compound	space group	functional	result
orthorhombic Br5Ga2LiSn	Cmc21	r²SCAN+rVV10	nearest neighbours (Li–Br) 2.49 Å; nearest neighbours (Sn–Br) 2.75 Å; nearest neighbours (Ga–Br) 2.87 Å
orthorhombic FeO8Pb2Pu	Cmmm	r²SCAN+U	nearest neighbours (Fe–O) 2.04 Å; nearest neighbours (Pu–O) 2.13 Å; nearest neighbours (Pb–O) 2.15 Å
tetragonal Rh6SnV	P4/mmm	r2SCAN meta-GGA	nearest neighbours (Rh–Rh) 2.64 Å; nearest neighbours (V–Rh) 2.64 Å; nearest neighbours (Rh–Sn) 2.72 Å
monoclinic Cs2NpSe6Tb2	C2/m	r²SCAN+rVV10	nearest neighbours (Np–Se) 2.83 Å; nearest neighbours (Tb–Se) 2.88 Å; nearest neighbours (Cs–Se) 3.59 Å
orthorhombic PdSi3Y3	Imm2	r2SCAN meta-GGA	nearest neighbours (Pd–Si) 2.33 Å; nearest neighbours (Si–Si) 2.45 Å; nearest neighbours (Y–Si) 2.96 Å
trigonal As2CaO6Rb3	P-3m1	r2SCAN meta-GGA	nearest neighbours (As–O) 1.73 Å; nearest neighbours (Ca–O) 2.35 Å; nearest neighbours (Rb–O) 2.96 Å
orthorhombic Ta2Ti2Zn	Fmmm	r2SCAN meta-GGA	nearest neighbours (Ti–Zn) 2.76 Å; nearest neighbours (Ta–Ta) 2.78 Å
tetragonal Al3Ga3Nb2	P-4m2	r2SCAN meta-GGA	nearest neighbours (Ga–Al) 2.69 Å; nearest neighbours (Ga–Ga) 2.69 Å; nearest neighbours (Nb–Al) 2.69 Å
Nb2Se8Br	I422	r²SCAN+rVV10	nearest neighbours (Se–Se) 2.39 Å; nearest neighbours (Nb–Se) 2.60 Å; nearest neighbours (Se–Br) 3.12 Å
trigonal BaF6NiPb	P3	r²SCAN+U	nearest neighbours (Ni–F) 2.00 Å; nearest neighbours (Pb–F) 2.45 Å; nearest neighbours (Ba–F) 2.69 Å
monoclinic CaMn3O14P4	P21/c	r²SCAN+U	nearest neighbours (P–O) 1.51 Å; nearest neighbours (Mn–O) 2.14 Å; nearest neighbours (Ca–O) 2.43 Å
orthorhombic Li2Se3U	Cmmm	r2SCAN meta-GGA	nearest neighbours (Li–Se) 2.64 Å; nearest neighbours (U–Se) 2.82 Å
tetragonal Ba2CuZn7	P-4m2	r2SCAN meta-GGA	nearest neighbours (Cu–Zn) 2.53 Å; nearest neighbours (Zn–Zn) 2.53 Å; nearest neighbours (Ba–Cu) 3.46 Å
Ti3ZnAl2	Cmmm	r2SCAN meta-GGA	nearest neighbours (Zn–Al) 2.76 Å; nearest neighbours (Ti–Ti) 2.78 Å
tetragonal HfMg4Pd5	P4/mmm	r2SCAN meta-GGA	nearest neighbours (Mg–Pd) 2.74 Å; nearest neighbours (Hf–Pd) 2.80 Å
orthorhombic I8NpTl3	C222	r²SCAN+U	nearest neighbours (Np–I) 3.02 Å; nearest neighbours (Tl–I) 3.13 Å